Relaxed structures from a DFT study of interstitial H near the interface of amorphous ZrO2 on amorphous Al2O3

They can include metastable forms and reference structures, such as a clean host or a free molecule. Learned potentials proposed many of the starting structures, and made any amorphous part.

A periodic cell (Al52HO158Zr40, charge +1), relaxed in r2SCAN:
251
Lattice="11 0 0 0 11 0 0 0 23.5601" pbc="T T T"
O 0.702 4.494 0.144
Al 3.26 7.112 0.113
Zr 0.012 6.542 0.167
Zr 4.62 2.232 0.435
Zr 1.112 9.447 0.396
O 9.6 3.079 0.532
O 3.723 5.387 0.547
O 7.093 7.245 0.471
O 2.316 0.128 0.582
Zr 8.115 1.775 0.834
O 10.102 8.277 1.054
Zr 8.035 8.9 1.075
Zr 4.486 9.963 1.067
O 1.668 7.524 1.265
O 4.378 7.748 1.43
O 8.609 10.92 1.386
O 7.42 4.971 1.581
O 0.854 1.926 1.675
O 6.316 9.801 1.78
Zr 5.338 5.767 1.892
O 4.334 1.05 2
O 4.994 3.644 1.999
O 10.207 5.848 2.107
Zr 0.004 3.79 2.171
O 0.771 9.786 2.4
O 6.951 1.586 2.585
O 3.339 9.851 2.733
Zr 2.09 0.582 2.778
O 1.62 4.316 3.07
Zr 10.638 8.037 3.068
O 8.502 8.931 3.122
Zr 2.973 7.912 3.275
Zr 8.283 5.329 3.391
O 3.938 6.123 3.386
O 6.65 6.697 3.363
Zr 7.422 10.764 3.485
Zr 5.185 2.365 3.597
O 9.493 3.594 3.579
O 1.247 7.045 3.912
O 3.3 1.585 4.123
O 9.085 0.735 4.187
O 6.939 3.908 4.209
O 9.384 6.942 4.395
O 0.986 0.738 4.474
O 6.039 9.544 4.462
Zr 2.655 4.984 4.621
O 4.402 3.895 4.695
Zr 7.452 7.933 4.878
Zr 8.361 2.497 5.026
O 10.895 8.955 4.97
O 6.5 1.412 5.135
O 3.423 8.361 5.184
Zr 10.411 10.832 5.522
O 1.801 3.393 5.648
O 8.449 9.687 5.629
O 7.51 5.968 5.699
Zr 2.348 1.409 5.986
Zr 5.815 4.747 5.98
Zr 10.884 7.147 6.079
O 1.583 5.919 6.169
Zr 4.773 9.443 6.159
O 4.163 0.413 6.284
O 10.039 1.966 6.282
O 10.176 5.172 6.296
O 4.144 5.895 6.447
O 7.699 3.452 6.714
O 6.505 8.304 6.669
O 1.311 10.861 6.78
O 4.852 3.252 7.186
Zr 0.726 4.13 7.217
Zr 5.765 1.421 7.428
Zr 8.479 5.248 7.543
O 1.091 8.092 7.458
O 7.792 0.81 7.644
O 9.359 7.337 7.644
Zr 7.82 9.694 7.578
O 9.932 10.455 7.574
Zr 2.871 6.911 7.673
O 1.568 2.33 7.919
O 5.83 10.362 7.928
O 6.415 5.305 7.972
O 3.757 8.751 7.978
Zr 9.553 1.623 8.256
O 9.997 3.746 8.433
Zr 0.753 9.877 8.455
O 1.531 5.464 8.55
O 3.989 1.019 8.87
Zr 5.085 4.229 9.022
O 6.183 2.434 9.213
O 4.087 6.074 9.421
O 0.003 0.748 9.524
O 8.405 9.308 9.501
Zr 4.321 10.066 9.541
O 8.594 5.602 9.576
Zr 2.261 1.788 9.775
O 3.208 3.658 9.791
O 2.2 10.441 9.832
Zr 9.472 7.466 9.916
O 8.931 2.188 10.133
O 0.065 8.73 10.054
O 5.8 8.518 10.158
O 2.293 7.431 10.299
Zr 2.116 5.359 10.496
O 0.805 3.738 10.646
Zr 9.606 4.074 10.621
O 5.847 10.978 10.678
Zr 5.654 1.917 11.107
O 5.609 4.076 11.062
O 10.659 6.093 11.098
Zr 4.494 7.289 11.072
Zr 7.293 9.637 11.193
O 3.735 1.602 11.449
Zr 10.185 0.864 11.457
O 3.695 9.139 11.465
O 8.467 7.872 11.61
Zr 1.576 8.976 11.566
O 1.3 1.459 11.749
O 8.217 0.365 11.944
O 8.259 4.488 12.155
O 3.264 5.938 12.209
O 6.183 6.595 12.211
O 10.178 2.732 12.288
Al 6.534 4.864 12.273
O 10.944 10.125 12.301
Al 0.884 3.187 12.364
Al 2.747 1.24 12.889
O 6.48 2.138 12.947
Al 10.785 6.311 12.871
O 1.15 7.484 13.03
Al 7.561 7.378 13.128
O 0.687 4.804 13.211
O 6.967 9.127 13.178
O 2.119 10.489 13.394
Al 8.114 1.363 13.524
O 2.237 2.923 13.535
O 9.121 6.347 13.704
Al 2.76 6.631 13.796
O 4.222 0.692 13.87
O 9.795 0.741 13.892
O 6.631 4.667 14.04
Al 0.312 10.686 14.044
Al 8.414 4.582 14.127
O 3.565 8.221 14.154
Al 5.627 1.566 14.408
Al 3.578 10.035 14.428
O 8.65 2.852 14.471
O 7.026 0.497 14.737
O 4.387 5.909 14.687
Al 1.54 4.118 14.81
Al 6.862 9.724 14.845
O 6.778 7.343 14.92
O 0.859 1.23 15.024
Al 10.219 2.14 15.086
O 1.953 5.859 15.238
Al 4.921 7.573 15.195
Al 5.414 4.658 15.293
O 10.824 9.67 15.409
O 5.228 2.871 15.537
O 10.863 3.834 15.5
O 5.189 9.536 15.457
O 8.237 9.193 15.825
O 8.432 5.22 15.974
O 3.023 10.777 15.965
Al 2.244 1.373 16.064
O 2.458 3.212 16.14
Al 8.209 7.322 16.085
O 9.986 7.091 16.401
O 9.664 1.243 16.526
Al 9.328 10.441 16.524
Al 10.248 5.191 16.601
Al 0.048 8.478 16.688
O 4.322 7.428 16.868
Al 2.26 6.307 16.963
O 5.837 4.875 17.075
Al 4.341 10.312 17.171
Al 5.468 2.483 17.305
O 1.623 7.956 17.341
O 5.114 0.837 17.404
O 7.225 2.851 17.546
Al 7.639 4.658 17.502
O 0.739 5.494 17.522
Al 8.492 1.661 17.747
O 7.358 7.173 17.677
O 10.329 9.712 17.824
O 7.989 10.988 17.788
O 2.166 1.544 17.858
Al 2.477 3.529 17.919
Al 5.624 7.665 18.014
O 9.591 4.366 18.105
O 3.183 5.252 18.055
H 1.254 1.376 18.168
O 5.558 9.401 18.217
O 2.965 10.119 18.439
O 4.271 3.171 18.548
Al 4.875 5.008 18.632
Al 2.141 8.661 18.885
Al 6.95 10.203 18.935
O 1.148 3.562 19.126
Al 0.11 5.086 19.212
O 7.619 5.108 19.242
O 9.124 2.041 19.319
O 5.314 6.603 19.358
Al 8.027 6.931 19.45
Al 10.651 10.363 19.437
Al 2.671 0.406 19.635
O 9.772 6.795 19.641
O 0.811 0.664 19.716
O 7.715 8.815 19.716
Al 8.807 3.821 19.771
O 0.681 8.998 19.849
O 1.139 6.238 20.153
O 3.051 7.92 20.168
O 6.693 0.405 20.278
O 2.704 1.981 20.441
Al 0.944 2.37 20.426
O 5.313 4.418 20.398
Al 3.947 3.197 20.552
Al 0.02 7.541 20.605
O 9.432 10.783 20.595
Al 8.248 1.274 20.724
O 10.268 4.182 20.737
O 3.719 10.598 20.859
O 7.808 3.034 21.036
Al 2.693 6.296 21.01
Al 5.713 6.06 21.161
O 7.277 6.92 21.166
O 2.954 4.497 21.332
Al 7.261 8.651 21.427
Al 3.974 8.817 21.426
Al 5.287 0.252 21.474
O 5.036 2.197 21.563
O 5.672 9.336 21.679
Al 6.351 3.43 21.842
O 4.316 6.927 21.93
O 0.422 2.39 22.124
O 0.044 8.045 22.3
Al 9.497 10.63 22.359
O 8.437 1.017 22.492
Al 10.313 3.836 22.576
O 6.349 5.045 22.57
O 8.395 9.278 22.607
O 1.936 6.331 22.653
O 9.386 5.476 22.931
Al 2.466 4.526 23.116
O 3.109 8.896 23.061
O 0.055 10.942 23.073
O 5.117 0.331 23.244
O 2.74 2.752 23.427
Al 1.252 1.508 23.511
O 6.557 2.683 23.494
Al 7.713 5.687 23.505

A periodic cell (Al52HO158Zr40, charge -1), relaxed in r2SCAN:
251
Lattice="11 0 0 0 11 0 0 0 23.5601" pbc="T T T"
O 0.684 4.489 0.14
Al 3.256 7.105 0.103
Zr 10.994 6.538 0.165
Zr 4.618 2.241 0.418
Zr 1.091 9.446 0.392
O 9.595 3.08 0.521
O 7.067 7.254 0.493
O 2.295 0.13 0.575
O 3.699 5.382 0.562
Zr 8.118 1.768 0.815
Zr 4.471 9.971 1.038
O 10.076 8.272 1.056
Zr 8.025 8.912 1.072
O 1.628 7.52 1.298
O 4.363 7.739 1.429
O 8.594 10.916 1.407
O 7.415 4.98 1.58
O 0.84 1.921 1.663
O 6.295 9.805 1.774
Zr 5.332 5.768 1.883
O 4.319 1.053 1.985
O 4.991 3.648 2.005
O 10.2 5.841 2.115
Zr 10.996 3.784 2.158
O 0.751 9.789 2.401
O 6.941 1.586 2.56
O 3.322 9.844 2.705
Zr 2.089 0.582 2.765
O 1.607 4.3 3.082
Zr 10.632 8.024 3.058
O 8.489 8.917 3.121
Zr 2.959 7.904 3.258
Zr 8.272 5.316 3.391
O 3.927 6.115 3.384
O 6.637 6.681 3.374
Zr 7.412 10.769 3.484
Zr 5.191 2.359 3.59
O 9.484 3.578 3.565
O 1.235 7.033 3.938
O 3.309 1.571 4.121
O 9.099 0.718 4.164
O 6.935 3.891 4.214
O 9.378 6.927 4.392
O 0.998 0.728 4.474
O 6.042 9.522 4.459
Zr 2.661 4.967 4.622
O 4.405 3.88 4.713
Zr 7.455 7.923 4.874
Zr 8.359 2.474 5.016
O 10.891 8.94 4.963
O 6.529 1.367 5.085
O 3.424 8.38 5.152
Zr 10.418 10.82 5.512
O 8.45 9.686 5.623
O 1.819 3.37 5.653
O 7.506 5.95 5.707
Zr 2.367 1.383 5.994
Zr 5.811 4.731 6.011
Zr 10.914 7.126 6.059
O 1.612 5.896 6.18
Zr 4.776 9.425 6.159
O 4.186 0.395 6.276
O 10.036 1.929 6.269
O 10.2 5.152 6.285
O 4.166 5.902 6.458
O 7.714 3.429 6.707
O 6.514 8.288 6.667
O 1.328 10.832 6.774
O 4.871 3.219 7.213
Zr 0.746 4.106 7.223
Zr 5.759 1.388 7.509
Zr 8.493 5.223 7.525
O 1.098 8.068 7.458
O 9.366 7.322 7.613
Zr 7.831 9.679 7.572
O 9.949 10.437 7.564
O 7.798 0.791 7.665
Zr 2.878 6.889 7.716
O 1.566 2.3 7.92
O 5.838 10.328 7.941
O 6.428 5.25 7.998
O 3.761 8.733 7.974
Zr 9.582 1.588 8.257
O 10.015 3.714 8.41
Zr 0.772 9.862 8.466
O 1.538 5.434 8.557
O 3.968 0.976 8.841
Zr 5.108 4.16 9.076
O 6.164 2.364 9.293
O 4.113 6.028 9.428
O 0.017 0.713 9.533
O 8.627 5.578 9.545
O 8.436 9.289 9.481
Zr 4.325 10.048 9.562
Zr 2.26 1.768 9.803
O 3.217 3.634 9.794
O 2.209 10.419 9.845
Zr 9.508 7.438 9.879
O 8.963 2.164 10.117
O 5.816 8.502 10.144
O 0.09 8.706 10.052
O 2.318 7.416 10.245
Zr 2.116 5.344 10.512
O 0.842 3.68 10.619
Zr 9.636 4.046 10.6
O 5.837 10.945 10.699
O 10.714 6.041 11.046
O 5.6 4.017 11.118
Zr 4.512 7.262 11.06
Zr 7.318 9.614 11.169
Zr 5.678 1.866 11.275
Zr 10.178 0.861 11.49
O 3.736 1.562 11.458
O 3.707 9.102 11.467
O 8.505 7.805 11.551
Zr 1.588 8.962 11.59
O 1.312 1.428 11.764
O 8.184 0.393 11.916
O 8.275 4.449 12.096
O 3.264 5.944 12.192
O 6.217 6.581 12.158
O 10.203 2.75 12.271
Al 6.567 4.852 12.259
O 10.952 10.105 12.291
Al 0.916 3.16 12.356
Al 10.81 6.268 12.826
Al 2.776 1.215 12.943
O 1.134 7.459 12.987
O 6.425 2.074 13.099
Al 7.617 7.327 13.103
O 7.128 9.089 13.126
O 0.747 4.792 13.165
O 2.114 10.478 13.421
Al 8.071 1.346 13.549
O 2.238 2.895 13.543
O 9.173 6.288 13.651
O 9.822 0.76 13.824
Al 2.761 6.607 13.808
O 4.226 0.661 13.902
O 6.702 4.731 14.009
Al 8.461 4.568 14.128
Al 0.327 10.683 14.053
O 3.429 8.212 14.198
O 8.653 2.839 14.454
Al 3.585 10.021 14.509
O 4.419 5.961 14.59
O 7.125 0.408 14.746
Al 5.581 1.404 14.758
Al 1.546 4.078 14.825
Al 6.92 9.653 14.793
O 6.84 7.323 14.875
O 0.838 1.209 15.068
Al 10.218 2.131 15.071
Al 5.462 4.753 15.239
O 1.975 5.812 15.243
Al 4.9 7.622 15.154
O 5.239 9.435 15.199
O 10.827 3.856 15.447
O 10.808 9.655 15.389
O 5.202 3.036 15.451
O 8.247 9.17 15.859
O 8.44 5.223 15.968
O 3.022 10.765 16.036
Al 8.203 7.328 16.103
Al 2.154 1.327 16.221
O 2.368 3.187 16.167
O 9.983 7.089 16.391
O 9.616 1.239 16.491
Al 9.303 10.44 16.539
O 5.287 0.933 16.628
Al 10.239 5.194 16.597
Al 0.048 8.479 16.683
O 4.355 7.375 16.831
O 5.862 4.926 17.044
Al 2.24 6.251 16.982
Al 5.463 2.583 17.186
O 1.595 7.899 17.35
O 7.222 2.865 17.502
Al 7.638 4.659 17.486
O 0.708 5.477 17.533
Al 4.246 10.695 17.452
Al 8.48 1.674 17.735
O 7.328 7.223 17.675
O 7.983 0.002 17.821
O 10.34 9.73 17.814
O 2.414 1.54 17.927
Al 2.51 3.38 17.953
Al 5.588 7.763 17.985
O 9.565 4.364 18.102
O 3.167 5.21 18.088
O 5.534 9.528 18.134
O 4.389 3.197 18.52
O 2.857 10.043 18.458
Al 4.89 5.058 18.6
H 4.471 0.69 18.897
Al 2.071 8.619 18.905
Al 6.938 10.219 18.954
O 1.146 3.535 19.146
Al 0.122 5.021 19.209
O 7.576 5.111 19.224
O 9.08 2.067 19.316
O 5.322 6.67 19.347
Al 7.943 6.939 19.448
Al 10.706 10.39 19.425
Al 2.774 0.512 19.488
O 9.673 6.832 19.659
O 7.613 8.806 19.732
O 0.867 0.623 19.784
Al 8.777 3.843 19.769
O 0.612 8.949 19.854
O 1.07 6.218 20.178
O 2.999 7.889 20.19
O 6.687 0.401 20.314
Al 0.99 2.286 20.394
O 5.298 4.472 20.407
O 2.737 2.021 20.488
Al 3.961 3.231 20.547
Al 10.938 7.522 20.606
O 9.422 10.784 20.553
Al 8.236 1.284 20.719
O 10.215 4.23 20.738
O 3.625 10.585 20.919
Al 2.637 6.291 21.015
O 7.799 3.052 21.056
Al 5.663 6.092 21.177
O 7.241 6.918 21.206
Al 5.206 0.268 21.432
O 2.954 4.521 21.352
Al 7.2 8.656 21.446
Al 3.898 8.849 21.427
O 5.034 2.239 21.588
O 5.613 9.331 21.709
Al 6.344 3.458 21.854
O 4.277 6.942 21.961
O 0.411 2.398 22.099
O 0.008 8.037 22.31
Al 9.498 10.613 22.305
O 8.455 1.013 22.484
Al 10.301 3.832 22.546
O 6.301 5.061 22.604
O 8.368 9.287 22.598
O 1.908 6.335 22.673
O 9.364 5.48 22.945
Al 2.45 4.523 23.116
O 3.064 8.887 23.092
O 0.031 10.934 23.07
O 5.099 0.35 23.226
O 2.728 2.755 23.444
Al 1.24 1.51 23.484
O 6.565 2.697 23.504
Al 7.691 5.707 23.497

A periodic cell (Al52HO158Zr40, charge -1), relaxed in r2SCAN:
251
Lattice="11 0 0 0 11 0 0 0 23.5601" pbc="T T T"
O 0.696 4.532 0.133
Zr 0.013 6.582 0.112
Al 3.268 7.138 0.075
Zr 4.627 2.263 0.421
Zr 1.12 9.477 0.366
O 9.606 3.103 0.514
O 7.089 7.299 0.468
O 2.317 0.161 0.572
O 3.703 5.416 0.551
Zr 8.15 1.766 0.792
O 10.119 8.302 1.033
Zr 4.497 9.976 1.032
Zr 8.068 8.939 1.055
O 1.667 7.549 1.253
O 4.379 7.769 1.404
O 8.606 10.936 1.465
O 7.434 5.029 1.569
O 0.851 1.946 1.668
O 6.322 9.815 1.76
Zr 5.343 5.787 1.859
O 4.34 1.084 1.993
O 5.006 3.677 1.991
Zr 0.004 3.823 2.14
O 10.221 5.884 2.106
O 0.793 9.793 2.394
O 6.971 1.617 2.581
O 3.358 9.873 2.703
Zr 2.099 0.597 2.76
Zr 10.656 8.028 3.045
O 1.618 4.318 3.069
O 8.511 8.924 3.112
Zr 2.974 7.931 3.23
Zr 8.286 5.348 3.376
O 3.938 6.145 3.365
O 6.64 6.707 3.367
Zr 7.43 10.787 3.444
Zr 5.194 2.387 3.582
O 9.494 3.607 3.557
O 1.267 7.038 3.9
O 3.312 1.589 4.124
O 9.084 0.728 4.205
O 6.945 3.925 4.2
O 9.396 6.948 4.391
O 0.993 0.74 4.465
O 6.06 9.572 4.459
Zr 2.654 5.011 4.602
O 4.404 3.922 4.678
Zr 7.461 7.948 4.865
Zr 8.366 2.505 5.011
O 10.921 8.953 4.955
O 6.493 1.44 5.132
O 3.436 8.399 5.14
Zr 10.423 10.822 5.522
O 1.82 3.406 5.646
O 8.487 9.655 5.645
O 7.518 5.983 5.694
Zr 2.345 1.414 5.977
Zr 5.821 4.761 5.966
Zr 10.888 7.152 6.073
Zr 4.775 9.453 6.145
O 1.589 5.928 6.168
O 4.155 0.423 6.305
O 10.049 1.972 6.272
O 10.187 5.169 6.285
O 4.15 5.915 6.447
O 7.706 3.464 6.697
O 6.502 8.316 6.658
O 1.309 10.86 6.777
O 4.864 3.26 7.168
Zr 0.736 4.128 7.212
Zr 5.773 1.431 7.434
Zr 8.487 5.251 7.528
O 1.098 8.095 7.455
O 7.802 0.813 7.625
O 9.375 7.331 7.635
Zr 7.821 9.7 7.576
O 9.939 10.457 7.581
Zr 2.871 6.91 7.684
O 1.57 2.325 7.915
O 5.833 10.37 7.931
O 6.42 5.315 7.956
O 3.754 8.755 7.963
Zr 9.577 1.612 8.251
O 10.007 3.74 8.426
Zr 0.763 9.877 8.467
O 1.527 5.461 8.55
O 4.015 1.038 8.921
Zr 5.089 4.238 9.007
O 6.196 2.448 9.206
O 4.086 6.079 9.42
O 0.027 0.744 9.525
O 8.39 9.286 9.492
Zr 4.315 10.064 9.543
O 8.595 5.602 9.552
Zr 2.232 1.787 9.803
O 3.218 3.653 9.755
O 2.208 10.448 9.823
Zr 9.472 7.452 9.917
O 8.936 2.158 10.108
O 0.065 8.719 10.051
O 5.775 8.512 10.153
O 2.288 7.418 10.308
Zr 2.125 5.336 10.498
O 0.85 3.695 10.64
Zr 9.596 4.05 10.61
O 5.819 10.968 10.705
O 5.566 4.077 11.046
Zr 5.58 1.915 11.089
O 10.661 6.058 11.087
Zr 4.471 7.291 11.09
Zr 7.275 9.62 11.195
Zr 10.176 0.841 11.48
O 3.67 1.625 11.48
O 3.675 9.137 11.472
O 8.459 7.855 11.6
Zr 1.555 8.946 11.61
O 1.27 1.423 11.778
O 8.194 0.345 11.916
O 8.222 4.464 12.083
O 10.169 2.746 12.233
Al 6.513 4.849 12.249
O 3.252 5.91 12.21
O 6.171 6.585 12.192
O 10.927 10.072 12.31
Al 0.876 3.17 12.376
Al 2.712 1.208 12.944
O 6.418 2.12 12.912
Al 10.776 6.264 12.871
O 1.133 7.445 13.037
Al 7.553 7.351 13.128
O 0.682 4.773 13.214
O 6.961 9.102 13.168
O 2.081 10.459 13.421
Al 8.075 1.345 13.492
O 2.19 2.872 13.576
O 9.097 6.293 13.649
O 9.825 0.758 13.771
Al 2.766 6.566 13.833
O 4.207 0.638 13.853
O 6.609 4.65 14.005
Al 8.388 4.567 14.125
Al 0.287 10.656 14.096
O 3.537 8.186 14.157
Al 5.581 1.548 14.407
O 8.63 2.838 14.365
Al 3.548 10.009 14.46
O 6.989 0.484 14.672
O 4.387 5.895 14.671
Al 6.851 9.729 14.836
Al 1.512 4.024 14.879
O 6.784 7.302 14.904
O 0.79 1.169 15.129
Al 10.166 2.1 15.056
Al 4.918 7.562 15.201
Al 5.423 4.655 15.295
O 1.957 5.766 15.261
O 5.179 9.5 15.43
O 5.202 2.876 15.522
O 10.802 3.789 15.481
O 10.828 9.636 15.467
O 8.211 9.192 15.813
O 8.392 5.14 15.947
O 2.995 10.738 15.986
Al 8.194 7.344 16.093
O 2.334 3.121 16.228
O 9.369 1.177 16.312
Al 2.087 1.253 16.326
O 9.969 6.982 16.259
Al 10.2 5.135 16.59
Al 0.004 8.351 16.69
Al 9.34 10.362 16.658
O 4.374 7.395 16.873
Al 2.197 6.192 17.006
O 5.844 4.897 17.058
Al 4.344 10.302 17.178
O 5.234 0.776 17.285
Al 5.473 2.439 17.289
O 1.627 7.877 17.312
O 7.213 2.829 17.523
Al 7.633 4.618 17.5
O 0.664 5.462 17.544
Al 8.487 1.627 17.735
O 7.373 7.171 17.685
O 10.08 9.271 17.866
O 8.021 10.951 17.885
H 10.776 0.51 17.957
O 2.431 1.497 18.024
Al 2.505 3.337 18.014
Al 5.642 7.661 18.028
O 9.533 4.352 18.097
O 3.165 5.166 18.085
O 5.575 9.393 18.222
O 3.015 10.056 18.426
O 4.393 3.166 18.584
Al 4.889 4.995 18.62
Al 2.14 8.642 18.845
Al 6.95 10.181 18.982
O 1.128 3.524 19.189
Al 0.104 5.046 19.243
O 7.577 5.102 19.243
Al 10.704 10.479 19.218
O 9.049 2.098 19.313
O 5.313 6.596 19.375
Al 2.682 0.46 19.537
Al 8.011 6.921 19.467
O 9.739 6.783 19.664
O 0.676 9.017 19.74
Al 8.775 3.839 19.785
O 7.633 8.764 19.774
O 0.945 0.527 20.056
O 1.121 6.254 20.139
O 3.045 7.924 20.164
O 6.691 0.41 20.307
Al 1.029 2.259 20.438
O 5.353 4.431 20.448
O 2.791 2.013 20.496
Al 0.007 7.604 20.523
O 9.447 10.797 20.487
Al 3.996 3.226 20.583
Al 8.265 1.272 20.707
O 10.207 4.266 20.748
O 3.785 10.617 20.795
Al 2.675 6.319 20.987
O 7.847 3.051 21.118
Al 5.686 6.067 21.187
O 7.278 6.876 21.236
O 2.987 4.541 21.341
Al 3.966 8.865 21.393
Al 5.292 0.279 21.475
Al 7.239 8.618 21.486
O 5.069 2.232 21.624
O 5.668 9.333 21.771
Al 6.375 3.462 21.877
O 4.306 6.958 21.945
O 0.428 2.442 22.12
Al 9.569 10.598 22.218
O 0.052 8.094 22.252
O 8.48 0.97 22.481
Al 10.304 3.864 22.539
O 6.293 5.062 22.648
O 1.927 6.361 22.638
O 8.435 9.285 22.589
O 9.379 5.516 22.947
O 3.095 8.931 23.043
Al 2.462 4.553 23.102
O 0.041 10.966 23.088
O 5.12 0.363 23.247
O 2.74 2.786 23.443
Al 1.245 1.536 23.491
O 6.587 2.696 23.53
Al 7.703 5.747 23.477
